* Ga3 Ge1 Rh2 Sc3 (space group P-62m, no. 189): r2SCAN average Sc Bader charge 1.58 e, average Rh Bader charge -1.60 e, average Ga Bader charge -0.16 e, average Ge Bader charge -1.06 e
* La5 Mg1 O16 Re3 (space group P-1, no. 2): r2SCAN C11 244 GPa, C12 115 GPa, C13 111 GPa, C22 240 GPa, C23 114 GPa, C33 195 GPa